First-principles data

Crystal  Space group  Functional  Result
rhombohedral SrAg2Se2  #166  r2SCAN  average Bader charge of Ag 0.28 e; average Bader charge of Sr 1.49 e; average Bader charge of Se -1.03 e
monoclinic RbCO3  #15  r2SCAN  average Bader charge of Rb 0.90 e; average Bader charge of C 2.31 e; average Bader charge of O -1.07 e
orthorhombic Ba2Pd5Ge3  #72  r2SCAN  average Bader charge of Ba 1.29 e; average Bader charge of Pd -0.56 e; average Bader charge of Ge 0.07 e
orthorhombic La2Co2SiC  #71  r2SCAN  average Bader charge of La 1.44 e; average Bader charge of Co -0.43 e; average Bader charge of Si -0.62 e; average Bader charge of C -1.39 e
tetragonal YTaGe  #139  r2SCAN  average Bader charge of Y 1.52 e; average Bader charge of Ta 0.35 e; average Bader charge of Ge -1.87 e
triclinic TlNp2Br8  #2  r2SCAN+U  average Bader charge of Tl 0.77 e; average Bader charge of Np 2.12 e; average Bader charge of Br -0.63 e
Li2Cu2TiS4  I-42m  r2SCAN  average Bader charge of Li 0.89 e; average Bader charge of Cu 0.49 e; average Bader charge of Ti 1.70 e; average Bader charge of S -1.11 e
RuAs  Pnma  r2SCAN  average Bader charge of Ru 0.05 e; average Bader charge of As -0.05 e
tetragonal La2Ni3PtSn4  #115  r2SCAN  average Bader charge of La 1.55 e; average Bader charge of Ni -0.58 e; average Bader charge of Pt -1.27 e; average Bader charge of Sn -0.03 e
monoclinic Hf4C2O  #12  r2SCAN  average Bader charge of Hf 1.46 e; average Bader charge of C -2.18 e; average Bader charge of O -1.50 e
tetragonal Y2Cu2Au  #127  r2SCAN  average Bader charge of Y 1.66 e; average Bader charge of Cu -0.96 e; average Bader charge of Au -1.40 e
hexagonal Rb2GdF6  #189  r2SCAN  average Bader charge of Rb 0.91 e; average Bader charge of Gd 2.35 e; average Bader charge of F -0.70 e
La2CuAgAs2O2  P-4m2  r2SCAN  average Bader charge of La 2.01 e; average Bader charge of Cu 0.22 e; average Bader charge of Ag -0.02 e; average Bader charge of As -0.76 e; average Bader charge of O -1.35 e
orthorhombic CsNaTiF6  #57  r2SCAN  average Bader charge of Cs 0.95 e; average Bader charge of Na 0.91 e; average Bader charge of Ti 2.55 e; average Bader charge of F -0.73 e
orthorhombic Mg2Rh4Si3  #64  r2SCAN  average Bader charge of Mg 1.63 e; average Bader charge of Rh -1.33 e; average Bader charge of Si 0.69 e
cubic Ba4Ga6O12S  #217  r2SCAN  average Bader charge of Ba 1.60 e; average Bader charge of Ga 1.94 e; average Bader charge of O -1.38 e; average Bader charge of S -1.49 e